First-principles data

## LiGdMnO3 (space group Cmcm)
r2SCAN+U results
remark: has imaginary modes; may be too low, without LO-TO splitting
maximum phonon frequency: 643 cm-1

## GaMo4S8 (space group F-43m)
DFT (r2SCAN) results
remark: has imaginary modes; may be too low, without LO-TO splitting
maximum phonon frequency: 481 cm-1